- Ru(cymene)(tmm) adsorbed on Ru(0001) precovered with 7.5 CO per nm², 1.59 nm² cell, cymene: p-cymene, tmm: trimethylenemethane: rev-vdW-DF2 net Bader charge on the adsorbate 0.51 e, work function change on adsorption -1.77 eV, highest harmonic wavenumber of the adsorbate 3164 cm-1
- NH3 adsorbed on Mo(321) precovered with 1.8 acac per nm², 1.67 nm² cell, acac: acetylacetonate: rev-vdW-DF2 (remark: the layer has a lower arrangement that the search missed) net Bader charge on the adsorbate 0.04 e, work function change on adsorption -0.30 eV, highest harmonic wavenumber of the adsorbate 3422 cm-1
- Al(N(CH3)2)3 adsorbed on Al-terminated θ-CuAl2(001) precovered with 3.3 (Cp) per nm², 1.83 nm² of surface per periodic cell: rev-vdW-DF2 net Bader charge on the adsorbate 0.05 e, work function change on adsorption 0.18 eV, highest harmonic wavenumber of the adsorbate 3006 cm-1
- atomic N adsorbed on fluorinated α-Al2O3(0001), with 5.1 terminal F and 5.1 bridging F per nm², coverage 0.73 per nm²: r2SCAN+rVV10 (remark: a bond of the surface opens) net Bader charge on the adsorbate -0.53 e, vacuum level shift on adsorption 0.03 eV, magnitude of the adsorbate's Hirshfeld spin moment 0.79 μB
- HCOOH adsorbed on PF$_3$-precovered Ir(111) with 2.9 PF$_3$ per nm², 1.03 nm² of surface per periodic cell: rev-vdW-DF2 net Bader charge on the adsorbate 0.03 e, work function change on adsorption -0.51 eV, highest harmonic wavenumber of the adsorbate 3017 cm-1
- Al-terminated Ni$_2$Al$_3$(10$\bar{1}$1) slab carrying adsorbed Ni(CH$_3$N(CH$_3$)CH$_2$C(CH$_3$)O): rev-vdW-DF2 net Bader charge on the adsorbate -2.94 e, work function change on adsorption (one adsorbate per 1.21 nm²) -0.49 eV, highest harmonic wavenumber of the adsorbate 3063 cm-1
- MeOH adsorbed on bare Au(111), coverage 0.86 per nm², intact: r2SCAN+rVV10 (remark: the real surface's reconstruction is left out) net Bader charge on the adsorbate 0.04 e, work function change on adsorption -0.49 eV
- AlH(CH$_3$) adsorbed on the Al-terminated (110) face of Al$_3$Ti after preadsorption of 3.6 CH$_3$CH(CH$_3$)O species per nm², 1.4 nm² of surface per periodic cell: rev-vdW-DF2 (remark: the layer rearranges into a higher form than its reference, and a lower one may exist) net Bader charge on the adsorbate -0.17 e, work function change on adsorption 0.20 eV, highest harmonic wavenumber of the adsorbate 2991 cm-1